Computed values

ordered Ta1.5Nb0.5Se [P4mm]
functional: r2SCAN+rVV10
states at the Fermi level per eV per atom of its element (Ta 5d): 0.63
states at the Fermi level per eV per atom of its element (Nb 4d): 1.12
states at the Fermi level per eV per atom of its element (Se 4p): 0.14

Ba5Al5Pb [P-6m2]
functional: r²SCAN
reflectance (450 nm): 49 %
reflectance (550 nm): 49 %
reflectance (633 nm): 52 %
reflectance (650 nm): 52 %

Sr6IrCu [C2/m]
functional: r2SCAN+rVV10
elastic constant (C44): 7.6 GPa
elastic constant (C55): 13.3 GPa
elastic constant (C66): 7.9 GPa
elastic constant (C15): -3.9 GPa
elastic constant (C25): 1.6 GPa
elastic constant (C35): -2.9 GPa

MnSn3Se4 [Cmmm]
functional: HSE
calculated band gap: 0.00 eV